Computed values

| compound | symmetry | case | functional | remark | result |
|---|---|---|---|---|---|
| Pr5Si2O8(SeO3)3F | P-1, #2 | point defect V_O, site 2i at 0.35 0.69 0.32 | r2SCAN with HSE06 band edges | further charges may be stable; 4f levels left out | charge-state transition level (+2/0) referenced to the VBM 3.54 eV; charge-state transition level (+2/0) under the CBM 2.04 eV |
| BaMg5As4 | P-3m1, #164 | point defect Mg_i | HSE06 | further charges may be stable | charge-state transition level (+2/+1) referenced to the VBM 1.32 eV; charge-state transition level (+2/+1) under the CBM 0.06 eV; charge-state transition level (+1/0) referenced to the VBM 1.37 eV; charge-state transition level (+1/0) under the CBM 0.02 eV |
| diamond cubic Si | Fd-3m | Au on Si's site next to P on Si's site | HSE06 | at or just beyond a band edge in HSE06 | charge-state transition level (+2/+1) referenced to the VBM -0.04 eV; charge-state transition level (+2/+1) under the CBM 1.18 eV; charge-state transition level (-1/-2) referenced to the VBM 1.21 eV; charge-state transition level (-1/-2) under the CBM -0.07 eV |
| Sr3CaO4 | Cmmm, #65 | point defect H_i | DD-RSH-CAM | - | charge-state transition level (+1/-1) referenced to the VBM 4.62 eV; charge-state transition level (+1/-1) under the CBM 1.81 eV |
| BaZn(CO3)F2 | P63/m, #176 | point defect Li_Zn | HSE06 | further charges may be stable | charge-state transition level (0/-1) referenced to the VBM 0.81 eV; charge-state transition level (0/-1) under the CBM 6.34 eV |
| AuAlTe2 | P42/m, #84 | point defect Al_Te | HSE06 | further charges may be stable; From another starting structure this defect rearranged the whole cell, so a lower form exists, its energies are upper limits, and its levels may be wrong | charge-state transition level (+3/+1) referenced to the VBM 0.15 eV; charge-state transition level (+3/+1) under the CBM 2.27 eV; charge-state transition level (+1/-1) referenced to the VBM 1.17 eV; charge-state transition level (+1/-1) under the CBM 1.25 eV; charge-state transition level (-1/-2) referenced to the VBM 2.30 eV; charge-state transition level (-1/-2) under the CBM 0.12 eV |
| TiSn3O8 | Immm, #71 | point defect Ti_i | HSE06 | - | charge-state transition level (+4/+3) referenced to the VBM 2.29 eV; charge-state transition level (+4/+3) under the CBM 1.49 eV; charge-state transition level (+3/+2) referenced to the VBM 3.34 eV; charge-state transition level (+3/+2) under the CBM 0.44 eV |
| yttrium aluminium monoclinic (Y4Al2O9) | - | point defect N_O, site 4e at 0.11 0.74 0.54 | HSE06 | further charges may be stable | charge-state transition level (0/-1) referenced to the VBM 2.44 eV; charge-state transition level (0/-1) under the CBM 3.69 eV |
| Hg2ZnS3 | Cmc21, #36 | point defect H_i | HSE06 | - | charge-state transition level (+1/0) referenced to the VBM 1.26 eV; charge-state transition level (+1/0) under the CBM 0.00 eV |
| barium zirconium oxide (BaZrO3) | R-3c, #167 | point defect V_Zr | HSE06 | - | charge-state transition level (+4/+3) referenced to the VBM 0.42 eV; charge-state transition level (+4/+3) under the CBM 4.28 eV; charge-state transition level (0/-4) referenced to the VBM 1.44 eV; charge-state transition level (0/-4) under the CBM 3.26 eV |
| monoclinic HfO2 | P21/c | C on O's site next to S on O's site | r2SCAN | a level of C_O–S_O may be missing | charge-state transition level (+2/+1) referenced to the VBM 1.70 eV; charge-state transition level (+1/0) referenced to the VBM 2.38 eV; charge-state transition level (0/-2) referenced to the VBM 3.02 eV |
| Cd4Te3Se | P-43m, #215 | point defect Se_i | r2SCAN+rVV10 with HSE06 band edges | - | charge-state transition level (+2/+1) referenced to the VBM 0.08 eV; charge-state transition level (+2/+1) under the CBM 1.36 eV; charge-state transition level (+1/0) referenced to the VBM 0.09 eV; charge-state transition level (+1/0) under the CBM 1.35 eV |
| AgP15 | P-1, #2 | point defect Si_P, site 2i at 0.37 0.55 0.63 | r2SCAN+rVV10 with HSE06 band edges | - | charge-state transition level (0/-1) referenced to the VBM 0.74 eV; charge-state transition level (0/-1) under the CBM 0.91 eV |
| X1-lutetium monosilicate | - | point defect Al_Si | r2SCAN with HSE06 band edges | further charges may be stable | charge-state transition level (0/-1) referenced to the VBM 1.49 eV; charge-state transition level (0/-1) under the CBM 4.86 eV |
| Ruddlesden-Popper Sr2SnO4 | I4/mmm | O vacancy, site 4e at 0 0 0.16 | r2SCAN with HSE06 band edges | further charges may be stable | charge-state transition level (+2/0) referenced to the VBM 2.83 eV; charge-state transition level (+2/0) under the CBM 1.68 eV |
| lanthanum zirconium oxide (La2Zr2O7) | Fd-3m, #227 | point defect Ce_La | r2SCAN with HSE06 band edges | - | charge-state transition level (+1/0) referenced to the VBM 2.82 eV; charge-state transition level (+1/0) under the CBM 2.78 eV; charge-state transition level (0/-2) referenced to the VBM 4.64 eV; charge-state transition level (0/-2) under the CBM 0.96 eV; charge-state transition level (-2/-3) referenced to the VBM 4.95 eV; charge-state transition level (-2/-3) under the CBM 0.66 eV |
| bixbyite In2O3 | Ia-3 | Mg on In's site next to Si on In's site | r2SCAN | - | charge-state transition level (+1/0) referenced to the VBM 0.27 eV |
| hexagonal lanthanum sesquioxide | - | N_O-Al_La | HSE06 | - | charge-state transition level (+4/+2) referenced to the VBM 1.94 eV; charge-state transition level (+4/+2) under the CBM 3.37 eV; charge-state transition level (+2/-1) referenced to the VBM 2.30 eV; charge-state transition level (+2/-1) under the CBM 3.00 eV |
| Ca3VN3 | Cmcm, #63 | point defect H_i | DD-RSH-CAM | - | charge-state transition level (+1/0) referenced to the VBM 1.18 eV; charge-state transition level (+1/0) under the CBM 1.14 eV |
| Cu4SiP8 | I41/a, #88 | point defect V_P, site 16f at 0.15 0.48 0.1 | r2SCAN with HSE06 band edges | further charges may be stable | charge-state transition level (0/-1) referenced to the VBM 0.30 eV; charge-state transition level (0/-1) under the CBM 1.62 eV; charge-state transition level (-1/-2) referenced to the VBM 1.35 eV; charge-state transition level (-1/-2) under the CBM 0.57 eV; charge-state transition level (-2/-3) referenced to the VBM 1.70 eV; charge-state transition level (-2/-3) under the CBM 0.22 eV |
| LaY3O6 | C2, #5 | point defect Mg_La, site 2a at 0 0 0 | DD-RSH-CAM | further charges may be stable | charge-state transition level (+1/-1) referenced to the VBM 2.10 eV; charge-state transition level (+1/-1) under the CBM 4.45 eV |
| Cu2MgSiTeSe3 | Cm, #8 | point defect N_Te | HSE06 | - | charge-state transition level (0/-1) referenced to the VBM 0.08 eV; charge-state transition level (0/-1) under the CBM 1.70 eV |
| Sr2YAlTe5 | Cmc21 | Al on Y's site | HSE06 | - | charge-state transition level (0/-1) referenced to the VBM 1.64 eV; charge-state transition level (0/-1) under the CBM 0.13 eV |
| cubic calcium difluoride | - | Y_Ca-Na_Ca | r2SCAN | the host may rearrange around Na_Ca–Y_Ca(-2) | charge-state transition level (0/-2) referenced to the VBM 8.08 eV |